Calculated properties

According to DFT (PBEsol), SrFe2ZrO6 [R32] has a magnetic moment of 0.00 μB per atom.